{"formula": "bare, unpassivated (110) GaAs", "case": "surface As atom (bonded to 3 Ga, and to Si of the adsorbate; 0.3 Å below the adsorbate-free surface's top heavy atom) beside the adsorbed product of the step SiH3(NiPr2) → SiH3* + NiPr2*, adsorption density 0.74 nm⁻²", "xc": "PBEsol ΔSCF on r²SCAN+rVV10 geometries", "remark": "its lab check passed, but had no case like this; the product may have lower forms", "As 3d5/2 BE shift from the substrate signal [eV]": 0.29}
{"formula": "bare anatase TiO2(101)", "case": "As atom (bonded to 3 H, and to Ti of the surface) of intact adsorbed AsH3, coverage 0.86 per nm²", "xc": "PBEsol ΔSCF on r²SCAN+rVV10 geometries", "remark": "not checked against measurements", "As 3d5/2 binding energy shift relative to As bonded to 3 H in gas-phase AsH3 [eV]": -0.50}
{"formula": "clean (-111)-oriented monoclinic HfO2 surface", "case": "As atom (bonded to 3 H, and to Hf of the surface) of intact adsorbed AsH3, adsorption density 0.76 nm⁻²", "xc": "PBEsol ΔSCF on r²SCAN+rVV10 geometries", "remark": "not checked against measurements", "As 3d5/2 binding energy shift relative to As bonded to 3 H in gas-phase AsH3 [eV]": -0.46}